## SrCaNCl (R-3m), start: r²SCAN
GW (G₀W₀@r2SCAN) results
theoretical band gap: 3.7 eV

## LiSr2AlO4 (I-4)
HSEsol results
magnetic moment: 0.0 μB/atom

## Ta4TeBr (P4mm)
r2SCAN+rVV10 results
volume: 21 Å³/atom

## MgFe2SiO6 (P-1)
GGA-PBE results
formation energy: -2.0 eV/atom

## CsCl-type YTl (Pm-3m)
r²SCAN results
formation energy: -0.5 eV/atom

## Ca5Ag3 (I4/mcm)
r²SCAN results
magnetic moment: 0.0 μB/atom

## ScTi2CuB5 (Cmcm), no spin
r²SCAN results
bulk modulus: 203 GPa

## BiNiReO6 (Pna21)
r2SCAN+U results
density: 8.39 g/cm³
energy above competing phases: 26 meV/atom

## Gd3ZrSbAs3 (Pm-3m)
r²SCAN results
shear modulus: 54 GPa
Young's modulus: 132 GPa

## La3SbO3F3 (R-3m)
r2SCAN+D4 results
volume: 18 Å³/atom

## KVO3 (P21)
derived from G0W0 with the Bethe-Salpeter equation (from r2SCAN) results
theoretical mismatch between the optical gap and 3.9 eV: 0.64 eV

## NaTl2ScF6 (Fm-3m)
DD-r2SCANH with spin-orbit coupling results
excess of the least direct gap over the band gap by DD-r2SCANH: 0.00 eV

## Pt2NiGe (I4/mcm)
r²SCAN results
formation energy: -0.3 eV/atom

## CsTlTe3 (P21/c)
r2SCAN+rVV10 results
density: 5.69 g/cm³
energy above competing phases: 52 meV/atom
cohesive energy: 2.66 eV/atom

## VTcF6 (R-3)
r2SCANh results
largest atomic moment: 2.14 μB
magnetisation: 0.00 T

## Zr5AgSb3 (P63/mcm)
r²SCAN results
formation energy: -0.7 eV/atom

## ZnSc2Se4 (Fd-3m), compare: mixture
PBEsol against the same mixture results
energy in PBEsol above the mixture of its competing phases: 25 meV per atom

## CaC2O5 (Cc)
r²SCAN results
density: 2.69 g/cm³
cohesive energy: 5.90 eV/atom

## Pt4Sn7Sb6 (R3)
GGA-PBE results
formation energy: -0.3 eV/atom

## YScS3 (Pnma)
r2SCAN, on the structure from HSE06 results
electronic permittivity in r2SCAN: 7.22

## KLaTe4 (P4/nbm)
r2SCAN+rVV10 results
magnetic moment: 0.0 μB/atom

## Tl2YAuTe3 (P-1)
r2SCAN+rVV10 results
density: 8.14 g/cm³
cohesive energy: 3.67 eV/atom

## NiSe6Br2 (P-1)
HSE results
theoretical least direct gap: 1.78 eV

## LiZn2V3O8 (C2/m)
r2SCAN+U results
magnetic moment: 0.0 μB/atom